[r2SCAN+rVV10] Cs8CrO5(N3)3F in P1, #1, (110) surface plane, nonmagnetic calculation (remark: perhaps lowered by a distortion): γ_surf = 0.30 J/m^2
[r2SCAN meta-GGA] MgWN2 in P2_1/m, #11: shear elastic modulus = 146 GPa, Young's modulus (Y) = 365 GPa
[r2SCAN meta-GGA] B7C6N7 in R3m: net magnetic moment μ = 0.00 μB per atom
[r2SCAN+rVV10] C9S in C2/m, #12, (20-1) surface plane: γ_surf = 0.19 J/m^2
[HSE06+D3] VMoF8 in P2_1, #4: cell volume per atom = 14.2 Å³/atom
[r2SCAN+rVV10] Li24Zr6O19(O2)5 in Cm, #8: net magnetic moment μ = 0.00 μB per atom
[r2SCAN meta-GGA] Ta2Cr3C2 in I4/mmm, #139: computed band gap = 0.00 eV
[r2SCAN meta-GGA] Fe2RhPd in I4/mmm, #139: formation energy per atom = -0.11 eV atom⁻¹
[r2SCAN+DMFT at 600 K with a fixed double counting, paramagnetic] LiNbFe2P2 in Pmma, #51, double counting: fixed, bands: r2scan, kelvin: 600: paramagnetic DMFT band gap = 0.0 eV, m*/m_DFT from DMFT = 1.33, electronic specific heat coefficient γ per formula unit from dynamical mean-field theory = 14.1 mJ/(mol K²), maximum persistent local moment μ_loc (one Cartesian component, paramagnetic DMFT) = 0.26 μB, maximum root-mean-square z component of the instantaneous local moment in DMFT = 1.71 μB
[r2SCAN meta-GGA] HfMn2B4 in Immm, #71: compression modulus = 222 GPa
[r2SCAN meta-GGA] Ba2CuInS4 in P21/c: cell volume per atom = 27.3 Å³/atom
[spin-polarised G0W0 from HSE06] Mg4VO5 in I4/m, #87, start: HSE06: onset of empty d states above EC in HSE06-based G0W0 = 1.77 eV
[HSE06 hybrid DFT] Li2NiSc2S5 in R-3m, #166: computed band gap = 0.00 eV
[r2SCAN meta-GGA] LaRu2 in P6_3/mmc, #194: mass density = 10.03 g cm⁻³, cohesive energy of the solid = 5.63 eV atom⁻¹, density of states at the Fermi level = 0.899 per eV per atom
[r2SCANh] Li3Tc4ON7 in Cmc21, no spin: computed band gap = 0.60 eV
[r2SCAN meta-GGA] BaPt5In2 in Pnma, #62: cell volume per atom = 20.6 Å³/atom
[r2SCAN meta-GGA] YNiSi in P-6m2: compression modulus = 112 GPa
[r2SCAN+rVV10] NiCoMoS4 in P3m1, #156: computed band gap = 0.00 eV
[r2SCAN+U] MnThO3 in Pnma, #62: maximum local magnetic moment = 4.16 μB, magnetization = 0.00 T, energy of the lowest non-ferromagnetic order relative to the ferromagnetic state = -52 meV per magnetic atom
[r2SCAN meta-GGA] CuSi2N3 in Imm2, #44: net magnetic moment μ = 0.00 μB per atom
[r2SCAN+rVV10] YMoSbO7 in P21/c: net magnetic moment μ = 0.00 μB per atom
[r2SCAN+U] Lu3GaO6 in Ia-3, #206: compression modulus = 167 GPa
[r2SCAN meta-GGA] MgTi4Mn2 in R-3m, #166, (10-14) surface plane: work function = 3.29 eV
[r2SCAN meta-GGA] ScTh2N3Se in R3m, #160: cell volume per atom = 17.9 Å³/atom